Computed values

At the ωB97X-D3(BJ) level, the gas-phase complex formed between NbI$_5$ and CH$_3$CH(CH$_3$)OH before protolysis releases HI and leaves Nb(CH$_3$CH(CH$_3$)O)I4 (singlet state) shows a H–I distance (bond formed in the reaction) of 2.87 Å and a MBO(H–I) for the bond formed during the reaction of 0.00.